Simulation summary

crystal & system & theory & remark & result \\
\hline
amorphous In-Ga mixed oxide with a molar In-to-Ga ratio of 1:1 & O atom (neighbours Ga at 1.85 Å (which has 4 O), Ga at 1.88 Å (4 O), Ga at 1.95 Å (4 O)), quenched sample no. 7, free of defects, convolved with a 1 eV broadening function, energies calibrated on the observed peak of ZnO & r2SCAN with half a core hole & not checked against measurements; a learned potential made the glass & σ_peak (O K-edge absorption, 1st of 2 peaks) 1.46 Mb; peak absorption cross section at the oxygen K edge (2nd peak out of 2) 0.97 Mb \\
amorphous In-Ga-Zn oxide (In:Ga:Zn = 3:2:1) & O atom (neighbours Zn at 1.98 Å (which has 4 O), In at 2.11 Å (6 O), In at 2.12 Å (5 O), Zn at 2.21 Å (5 O)), defect-free, quenched sample 6, 1 eV broadening, energy scale calibrated to ZnO's measured peak & r2SCAN with a full core hole & not checked against measurements; a learned potential made the glass & σ_peak (O K-edge absorption, 1st of 4 peaks) 0.83 Mb; peak absorption cross section at the oxygen K edge (2nd peak out of 4) 0.84 Mb; σ_abs at the 3rd of 4 O K-edge peaks 0.54 Mb; maximum cross-section of the 4th of 4 peaks in the O K-edge absorption spectrum 0.52 Mb \\